DFT results

| Formula | Case | Method | Remark | Result |
|---|---|---|---|---|
| clean m-HfO2(-111) | one impact of a neutral 25 eV Cl atom, incident along the normal, aimed at a point 0.1 Å from the highest Hf atom, on a line that passes 1.69 Å from O at the top and 0.10 Å from Hf 0.9 Å below the top, slab at 0 K, depths below the host's highest atom, negative above it | r²SCAN molecular dynamics | the total energy wasn't well conserved; one trajectory, not a mean | kinetic energy of the slab (at 515.3 fs) 4.80 eV |
| aqueous oxidation of the Si-H bond of Si-H at a corner of a ten-atom cage cut from silicon and capped with H, as on a (111) face (a cluster model of silicon) by H2SO5 | 3 further explicit waters, etchant at 1 mol/L, its parts already together, one-step oxidation | LC-ωPBE-D3(BJ)/SMD//B3LYP-D4 | this method missed its lab check | Gibbs energy of the reactant complex relative to the separated reactants (25 °C) 24.4 kJ/mol; Gibbs energy of the transition state relative to the separated reactants (Si-O forms, H-O forms, Si-H breaks, O-O breaks and H transfer, 25 °C) 150.5 kJ/mol; Gibbs energy of the product complex relative to the separated reactants (25 °C) -405.1 kJ/mol |